First-principles data

Calculations on Ge13Si (R3m) (under biaxial strain of -1.5% in the (10-10) plane) with SevenNet-l3i5 (machine-learned potential) yield an energy relative to the unstrained cell of 3.701 meV/atom and a mean in-plane stress, positive in tension of -1.718 GPa.

With Vashishta (force field), we obtain for 4H-SiC (under biaxial strain of -1.5% in the (0001) plane) an energy relative to the unstrained cell of 6.866 meV/atom and a mean in-plane stress, positive in tension of -7.335 GPa.

Calculations on ordered Ga0.5Al0.5Bi (P3m1) (uniaxially strained by -2.4% along [0001], zero transverse strain) with DFT-PBEsol yield an energy relative to the unstrained cell of 5.155 meV/atom and a uniaxial stress, positive in tension of -2.179 GPa.

Calculations on spinel ZnIn2O4 (+1.2% [001] uniaxial strain) with WC yield an energy relative to the unstrained cell of 0.682 meV/atom and a uniaxial stress, positive in tension of 1.463 GPa.

With PET-OMAD-S (machine-learned potential), we obtain for In5GaAs6 (Pm) (+0.75% biaxial strain in the (010) plane) an energy relative to the unstrained cell of 1.046 meV/atom and a mean in-plane stress, positive in tension of 0.795 GPa.

Calculations on LaYPt4Ga4 (P4mm) ((001) biaxial strain, ε∥ = +2%, ε⊥ = 0) with PET-OMat-S (machine-learned potential) yield an energy relative to the unstrained cell of 10.29 meV/atom and a mean in-plane stress, positive in tension of 4.059 GPa.

Calculations on Co3Ni5Si8 (Pm) (-2% [001] uniaxial strain) with GFN1-xTB (tight binding) yield an energy relative to the unstrained cell of 1.875 meV/atom and a uniaxial stress, positive in tension of -2.186 GPa.

With PET-OMat-S (machine-learned potential), we obtain for LiMg14BiO16 (P4/mmm) ((001) biaxial strain, ε∥ = +2%, ε⊥ = 0) an energy relative to the unstrained cell of 7.918 meV/atom and a mean in-plane stress, positive in tension of 5.825 GPa.

With PET-OMAD-S (machine-learned potential), we obtain for YSc2In2N5 (R3m) (+1.5% uniaxial strain along [11-20], other dimensions held) an energy relative to the unstrained cell of 2.853 meV/atom and a uniaxial stress, positive in tension of 4.925 GPa.

Calculations on In2GaN3 (P3m1) ([1-100]–[0001] shear strain: +4.5%) with DFT (LDA) yield an energy relative to the unstrained cell of 4.864 meV/atom and a shear stress of 2.506 GPa.

With SevenNet-l3i5 (machine-learned potential), we obtain for Ti6GaAs (P-6m2) (under biaxial strain of +2% in the (0001) plane) an energy relative to the unstrained cell of 5.846 meV/atom and a mean in-plane stress, positive in tension of 2.800 GPa.

Calculations on Cs2BaSnI6 (P4/m) (under biaxial strain of +0.5% in the (001) plane) with PET-MAD-S 1.6 (machine-learned potential) yield an energy relative to the unstrained cell of 0.220 meV/atom and a mean in-plane stress, positive in tension of 0.136 GPa.

Calculations on Ta4Ru2N3 (C2/m) (under biaxial strain of +1.5% in the (001) plane) with MACE-MPA-0 (machine-learned potential) yield an energy relative to the unstrained cell of 5.607 meV/atom and a mean in-plane stress, positive in tension of 4.646 GPa.

Calculations on GeZrO4 (P21/m) (uniaxially strained by +2% along [010], zero transverse strain) with rigid-ion Morse (force field) (remark: doubtful: it relaxed to a cell whose proportions differ from the given one's by over 8%) yield an energy relative to the unstrained cell of 7.015 meV/atom and a uniaxial stress, positive in tension of 9.133 GPa.

With DFT (LDA), we obtain for MgSnO2 (Imma) (+1.5% [010] uniaxial strain) an energy relative to the unstrained cell of 2.394 meV/atom and a uniaxial stress, positive in tension of 3.179 GPa.

Calculations on MoSTe (R3m) (under biaxial strain of +2.4% in the (0001) plane) with r2SCAN+rVV10 yield an energy relative to the unstrained cell of 15.21 meV/atom and a mean in-plane stress, positive in tension of 4.583 GPa.

Calculations on RuCo (Cm) (-1.5% [001] uniaxial strain) with PET-OMat-S (machine-learned potential) yield an energy relative to the unstrained cell of 2.811 meV/atom and a uniaxial stress, positive in tension of -5.061 GPa.

With DFT (LDA), we obtain for Cd3In2GeO8 (Cm) (-3% uniaxial strain along [100], other dimensions held) (remark: doubtful) an energy relative to the unstrained cell of 9.873 meV/atom.

With DFT-r2SCAN, we obtain for high quartz (SiO2) (-0.5% [11-20] uniaxial strain) an energy relative to the unstrained cell of 0.192 meV/atom and a uniaxial stress, positive in tension of -0.668 GPa.

Calculations on CuZn2GaS4 (I-42m) (-1.5% uniaxial strain along [001]) with DFT-PBEsol yield an energy relative to the unstrained cell of 0.826 meV/atom and a uniaxial stress, positive in tension of -0.897 GPa.

With SevenNet-l3i5 (machine-learned potential), we obtain for Ni3CuAl4 (R-3m) (under biaxial strain of +2% in the (0001) plane) an energy relative to the unstrained cell of 8.391 meV/atom and a mean in-plane stress, positive in tension of 5.338 GPa.

With MEAM (force field), we obtain for Fe7Co (Im-3m) (-3% [110] uniaxial strain) an energy relative to the unstrained cell of 7.048 meV/atom and a uniaxial stress, positive in tension of -6.112 GPa.

Calculations on MgSn5O6 (P4mm) (under biaxial strain of +1.5% in the (001) plane) with CHGNet 0.3.0+D3(BJ) (machine-learned potential) yield an energy relative to the unstrained cell of 2.193 meV/atom and a mean in-plane stress, positive in tension of 1.139 GPa.

Calculations on Li2WO4 (Fd-3m) (-1.2% biaxial strain in the (001) plane) with DFT-PBEsol yield an energy relative to the unstrained cell of 1.247 meV/atom and a mean in-plane stress, positive in tension of -1.331 GPa.